{"compound": "intermetallic IrCo₅", "space_group": "No. 8", "method": "PBEsol", "lowest optical phonon at the zone centre (negative if imaginary) [cm⁻¹]": 124.8}
{"compound": "Zr3Ag5", "space_group": "P4/mmm", "method": "EAM (force field)", "remark": "doubtful: it relaxed to a cell whose proportions differ from the given one's by over 8%", "lowest optical phonon at the zone centre (negative if imaginary) [cm⁻¹]": 60.62}
{"compound": "intermetallic Zr₃Co₂PtAl₃", "space_group": "No. 189", "method": "MACE-MPA-0 (machine-learned potential)", "lowest optical phonon at the zone centre (negative if imaginary) [cm⁻¹]": 92.89}
{"compound": "indium aluminum arsenide (InAl₂As₃)", "space_group": "No. 31", "method": "PET-OMat-S (machine-learned potential)", "lowest optical phonon at the zone centre (negative if imaginary) [cm⁻¹]": 46.33}